5-atom Al nanocluster on Ru(0001) with O occupying 25% of the hcp hollows in a (2×2) superstructure, lowest heaped or upright form
functional: r²SCAN+rVV10
remark: the slab's magnetism may be an artefact
r_min(Al-Al) within the cluster: 2.55 Å
shortest bond length to surface O: 1.81 Å
q_B(cluster): 4.51 e
sum of the Hirshfeld spin moments of the cluster atoms: 0.4 μ_B
metal–support adhesion energy of the whole cluster, with the free cluster held in its adsorbed shape (positive if bound): 12.26 eV

beta-silicon nitride, H(i)–O(i) center, charge 0, spin 1/2, about C1 symmetry, nucleus: O with 1 H at 0.97 Å, part of the defect and with the most spin
functional: DD-PBE0 on HSE06 geometries
remark: this charge is never the stable one
a_iso(¹⁷O): -56.5 MHz
axial component of the ¹⁷O hyperfine tensor, (A∥ − A_iso)/2: -105 MHz
eQV_zz/h at the ¹⁷O nucleus: 10.8 MHz
Voronoi spin population of the atom: 0.597 electrons

SiCl2N(CH3)2* → N(CH3)2* + SiCl2* on Si-terminated tetragonal WSi2(112)
functional: harmonic transition-state theory on RPBE//rev-vdW-DF2
log10 k_f(200 °C) in s⁻¹: 11.7
log10 k_f(300 °C) in s⁻¹: 12.0
log10 k_f(400 °C) in s⁻¹: 12.1
base-10 logarithm of the per-site reverse rate constant in s⁻¹ at 300 °C and unit coverages: 7.8

wurtzite ZnO (P63mc), P on Zn's site, charge +3
functional: r2SCAN
radial distance R of the 4 nearest O atoms from P: 1.56 Å
P–O bond-stretching force constant (4 nearest O neighbours): 25.1 eV/Å²

gaseous Rh(EtCp), name: (ethylcyclopentadienyl)rhodium
functional: r²SCAN-D4//ωB97X-D3(BJ)
remark: the singlet is spin-contaminated, so the true gap is probably about twice this
singlet energy relative to the triplet (without ZPE): 0.23 eV

iridium (Fm-3m), rhenium replacing iridium at the intrinsic stacking fault on the (111) plane
functional: r2SCAN
remark: this method missed its lab check
change in fault energy per 1% of sites, estimated for a dilute random solid solution: -16.4 mJ/m²

gas-phase oxidative addition Ir(C2H4)Cp + SiH2Cl2 → Ir(SiH2Cl)(C2H4)CpCl
functional: collision theory for hard spheres 5 Å across
remark: not checked against measurements; no saddle was found, and the real rate may be far lower; one step's saddle wasn't found in DFT; may be far slower at low pressure
upper bound on log10 k_HPL at 100 °C (k in cm³/molecule/s): -9.6
upper bound on log10 k_HPL at 200 °C (k in cm³/molecule/s): -9.5
upper bound on log10 k_HPL at 300 °C (k in cm³/molecule/s): -9.5
upper bound on log10 k_HPL at 400 °C (k in cm³/molecule/s): -9.5

a vacancy of O at the 180° domain wall on (010) in polar orthorhombic (Pca21) HfO2, with the tetragonal pattern reversed and the polar layers in register, which is locally Pbca, at +1% biaxial strain across the polar axis, charge +2, defect at (0.25, 0.25, 0.25) of the non-polar parent's cell, 4-fold O site, one defect per 53 Å² of wall, wall moving with oxygen crossing the cation plane
functional: r²SCAN+rVV10
remark: not checked against measurements; uncorrected for its images' field, which can attract the wall
domain-wall step barrier through the defect, easier direction: 1.310 eV
energy barrier for the domain wall to step through the defect in the harder direction: 1.322 eV
highest overall energy barrier for domain-wall motion past the defect in the easier direction: 1.375 eV
highest overall energy barrier for domain-wall motion past the defect in the harder direction: 1.375 eV

amorphous indium gallium zinc oxide with an atomic ratio of In:Ga:Zn = 1:2:1, O atom (bonded to 2 In, 1 Ga and 1 Zn; 2.72 Å from the defect) at an O vacancy holding one H (charge -1; as H on metal; the missing O was bonded to 3 In and 1 Ga; nearest metals Ga at 2.3 Å, In at 2.3 Å, In at 2.4 Å, In at 2.5 Å and Zn at 3.1 Å)
functional: r2SCAN
remark: such values missed their lab check; a learned potential made the glass; it may ionize in a larger cell; metals trap two of the electrons, and in HSE06 such forms are almost never as stable as charge +1; includes a lasting rearrangement of the glass
¹⁷O quadrupolar coupling constant C_Q: 1.76 MHz
asymmetry η_Q of the quadrupole coupling tensor: 0.58

gaseous FeCl, name: iron monochloride
functional: ωB97M-V without VV10//ωB97X-D3(BJ)
remark: a ground state's spin is unsure
μ: 2.32 D

zinc-blende gallium phosphide (F-43m), Zn(Ga)–H(i) center, charge 0, C3v symmetry, atom: the defect's H, with 1 P and 1 Zn as neighbours
functional: r2SCAN
angle at the hydrogen atom between its bonds to P and Zn: 179 °

GaN(0001)-(2×2)-Ga_ad, clean surface, reaction C3H8(g) → CH(CH3)2* + H* (dissociative adsorption; CH(CH3)2 goes to the Ga rest atom and H to the Ga adatom) at an adatom and the nearest rest atom (bare Ga and bare Ga), 1.05 nm² cell
functional: rev-vdW-DF2//r²SCAN+rVV10
remark: not checked against measurements
E_ads before reaction (negative = bound): -0.29 eV
energy of the product relative to the separated reactants: -0.21 eV

fcc Ir(111) / 1 atomic plane of bcc Mo(110) / fcc Ir(111) junction, listed from the bottom up, matched at 15:14:15 surface cells, strained by up to 1.4%, each crystal's close-packed rows turned from the last one's by 11° then 11°, the two leads twinned
functional: PBEsol + SOC + Landauer transport
remark: the same calculation in r2SCAN missed its lab check on sharp joins of pure metals; an idealized interface; a layer is distorted or partly rebuilt
area-specific resistance: 0.865 fΩ m²
mean reflection coefficient for electrons: 60.9 %
ballistic Landauer conductance per unit area: 0.7037 ×10¹⁵ S/m²

alpha-quartz silica, O(i) defect, charge 0, C1 symmetry, local vibrational mode: the 2nd highest of 2, mainly a stretch of Si-O, in a phonon gap
functional: RPBE at r²SCAN's lattice
remark: its lab check passed, but had no case like this; may lie within the host's longitudinal optical band
harmonic wavenumber: 865 1/cm

clean Si(001)-2×1 with one As atom just underneath the site, reaction SiH4(g) → SiH3* + H* (dissociative adsorption) at the two atoms of one dimer (bare Si and bare Si), 2.36 nm² cell
functional: r²SCAN+rVV10
remark: not checked against measurements
E_ads before reaction (negative = bound): -0.38 eV
energy of the product relative to the separated reactants: -2.08 eV

amorphous InGaZnO4 of low density (5.24 g/cm³), O atom (bonded to 1 In, 1 Ga and 1 Zn; 3.12 Å from the defect) at an O vacancy holding one H (charge +1; as H on metal; the missing O was bonded to 2 Ga and 1 Zn; nearest metals Ga at 1.8 Å, Ga at 1.9 Å, Zn at 2.6 Å, Zn at 3.0 Å and Zn at 3.2 Å)
functional: LAK on r²SCAN geometries
remark: such values missed their lab check; a learned potential made the glass
¹⁷O quadrupolar coupling constant C_Q: 4.92 MHz

rhodium metal (Fm-3m), hop of a single Mo impurity into an adjacent Rh vacancy, 2.69 Å jump with fractional vector 0, 0.5, 0.5
functional: r2SCAN
remark: not checked against measurements
activation barrier for the jump: 2.18 eV

amorphous indium gallium zinc oxide with an atomic ratio of In:Ga:Zn = 3:1:1, O atom (bonded to 3 In; 3.81 Å from the defect) at an O vacancy (charge +2; the missing O was bonded to 4 In; nearest metals In at 2.3 Å, In at 2.4 Å, In at 2.5 Å, In at 2.6 Å and In at 3.6 Å)
functional: r2SCAN
remark: not checked against measurements; a learned potential made the glass; without the cell's charged background, about 0.2 eV higher per unit of positive charge; with the core hole its sign may differ
initial-state chemical shift of the O 1s binding energy from its mean in the defect-free film: 0.02 eV
initial-state ΔBE(O 1s) vs. the same atom without the defect: 0.10 eV

LuSn2 (Cmcm), r2SCAN structure, axes c < a < b
functional: r2SCAN
mean Fermi velocity v_F: 9.04 ×10⁵ m/s

polar Pca2₁ ZrO2 containing Sc on 6.25% of cation sites together with compensating O-site vacancies on 1.56% of O sites, (111) film at -2% biaxial strain, one quasi-random Zr30Sc2O63 cell
functional: HSE06 on r²SCAN+rVV10 geometries
remark: not checked against measurements
calculated energy gap (counting any defect levels): 4.9 eV

rutile TiO2 with 2 Y for Ti and 2 interstitial Li in 8 formula units, lowest arrangement found, stress-free, space group C2, the ideal rutile cell's axes a ≤ b
functional: LDA
remark: the same calculation in r2SCAN+rVV10 missed its lab check; functionals disagree on how polar it is; the cell is polar, so this may be a frozen ferroelectric's response; undoped rutile TiO2 comes out much too soft
frequency of the soft mode polarized along a: 216 1/cm
polar soft-mode frequency ω_SM along b: 216 1/cm
polar soft-mode frequency ω_SM along c: 63 1/cm
soft-mode fraction of the ionic dielectric tensor component ε_ion,aa: 0.44
relative weight of the soft mode in the phonon part of the permittivity (E ∥ b): 0.42
Δε_soft/ε_ion along c: 0.22

epitaxial Cu monolayer with the in-plane lattice constant of its Mo(110) substrate
functional: r²SCAN+rVV10
remark: the added element's arrangement is assumed
workfunction: 4.4 eV

breakup of surface-bound SiH2Cl into surface-bound SiHCl and H fragments on (021)-oriented, Si-terminated C49 TiSi2 (crystal axes chosen so that a < c < b)
functional: harmonic transition-state theory on optB88-vdW//rev-vdW-DF2
remark: the same calculation in rev-vdW-DF2 missed its lab check on barriers; the barrier may be too low, as DFT didn't follow the whole path
log10 k_f(200 °C) in s⁻¹: 7.9
log10 k_f(300 °C) in s⁻¹: 8.8
log10 k_f(400 °C) in s⁻¹: 9.5
base-10 logarithm of the per-site reverse rate constant in s⁻¹ at 300 °C and unit coverages: 7.5

Cu (111), bare, reaction Ru(tmm)(CO)3 → Ru(tmm)(CO)2* + CO* (Ru(tmm)(CO)3 = tricarbonyl(trimethylenemethane)ruthenium) at a full inhibitor layer of benzenethiol (bound by PhSH → C6H5S* + ½ H2; 5.4 per nm²), 1.48 nm² cell, gas at 10 Pa
functional: transition-state theory on rev-vdW-DF2//r²SCAN+rVV10
remark: not checked against measurements; a surface atom is drawn up, over an unknown barrier; from a constrained structure, not a true saddle; the final products' energy is unknown; with estimated vibrations
log10(r_net / s⁻¹) per site at 150 °C, competing reactions neglected: -31.0
log10(r_net / s⁻¹) per site at 250 °C, competing reactions neglected: -25.2
log10(r_net / s⁻¹) per site at 350 °C, competing reactions neglected: -21.2

clean InP(110), reaction N (adatom) + P (top layer) → N (top layer) + P (adatom) (an adatom's exchange into the top layer), 1.47 nm² cell
functional: HSE06-D3(BJ)//r²SCAN+rVV10
remark: not checked against measurements; its electronic state is in doubt
E_a from an intermediate: 2.35 eV
E_a,rev (from an intermediate): 2.11 eV

reaction Mo((CH3)3CN)(N(CH3)2)2* → Mo(N(CH3)2)2* + (CH3)3CN* on Si-terminated hexagonal MoSi2(10-11)
functional: RPBE//rev-vdW-DF2
remark: this method puts whole depositions too far uphill
reaction energy with each species adsorbed separately: -0.65 eV

splitting of a free SiOBr molecule into neutral SiO and Br fragments
functional: r²SCAN-D4//ωB97X-D3(BJ)
remark: not checked against measurements
bond dissociation energy at 0 K: 1.62 eV

HCN* → CN* + H* on Al/Co-terminated CoAl(110)
functional: harmonic transition-state theory on r²SCAN+rVV10//rev-vdW-DF2
remark: the same calculation in rev-vdW-DF2 missed its lab check on barriers; the slab's lower magnetic state isn't used
log10 k_f(200 °C) in s⁻¹: 3.9
log10 k_f(300 °C) in s⁻¹: 5.7
log10 k_f(400 °C) in s⁻¹: 6.9
base-10 logarithm of the per-site reverse rate constant in s⁻¹ at 300 °C and unit coverages: 3.7
log₁₀ of the surface reaction probability per collision from the gas phase at 300 °C: 0.0

Ir substituting for Al at the asymmetric 52.2° grain boundary (3 -4 0)/(2 -11 10) (Σ75) in CsCl-type IrAl, lowest arrangement found, 2.98 antisite atoms per nm²
functional: r²SCAN + Landauer transport
remark: this method missed its lab check on pure metals' clean boundaries; includes any change in the boundary's own structure; may not be converged
additional specific resistance due to the solute: -1.21 fΩ m²

hydroxylated α-Al2O3(0001) surface with 15.3 bridging OH groups per nm², band of the bend of OH bonded to two Al (the highest in wavenumber of 3 such; 8 modes per cell) at the reacting site before the step O-H* + HfI4 → O-HfI3* + HI, 1.4 nm² cell
functional: rev-vdW-DF2
remark: such values missed their lab check in r2SCAN+rVV10
intensity-weighted harmonic frequency ΣI_iω_i/ΣI_i: 908 1/cm

reaction AlH3(N(CH3)3)* → AlH3* + N(CH3)3* on Al/Ni-terminated NiAl(110) precovered with 4.3 CO per nm², 0.94 nm² cell
functional: RPBE//rev-vdW-DF2
remark: the clean surface's value is doubtful
ΔE_TS relative to the clean surface (gas-phase reference for both): 0.31 eV

gaseous NF3, name: nitrogen trifluoride
functional: ωB97M-V//ωB97X-D3(BJ)
F 2p AO contribution to the ionized MO (vertical ionization): 51 %
N 2p AO contribution to the ionized MO (vertical ionization): 30 %
N 2s AO contribution to the ionized MO (vertical ionization): 16 %
root-mean-square orbital radius r_rms of the electron removed by vertical ionization: 1.2 Å